{"formula": "InGaZnO4 (R3m) with Ta on 11.1% of the Ga sites (1.4×10²¹ cm⁻³)", "case": "crystal with Ga and Zn in separate layers, periodic array of neutral dopants, at the undoped r2SCAN lattice, no spin-orbit coupling", "xc": "TASK on r2SCAN geometries", "remark": "not checked against measurements", "mean energy of the lowest Ta d level in the conduction band (above the valence band edge) [eV]": 4.50, "bottom of the lowest Ta d level in the conduction band (above the valence band edge) [eV]": 4.33, "top of the lowest Ta d level in the conduction band (above the valence band edge) [eV]": 4.55, "filling of the lowest Ta d level in the conduction band [%]": 1, "share on Ta of the lowest Ta d level in the conduction band [%]": 66}
{"formula": "In2O3 (Ia-3) with Ta on 3.12% of the In sites (9.5×10²⁰ cm⁻³)", "case": "periodic array of neutral dopants, site beside 6 O, at the undoped r2SCAN lattice, site symmetry 2, no spin-orbit coupling", "xc": "HSE06 on r2SCAN geometries", "remark": "not checked against measurements; another form is close in energy, and other methods may prefer it", "mean energy of the lowest Ta d level in the conduction band (above the valence band edge) [eV]": 5.37, "bottom of the lowest Ta d level in the conduction band (above the valence band edge) [eV]": 5.33, "top of the lowest Ta d level in the conduction band (above the valence band edge) [eV]": 5.43, "filling of the lowest Ta d level in the conduction band [%]": 0.0, "share on Ta of the lowest Ta d level in the conduction band [%]": 50}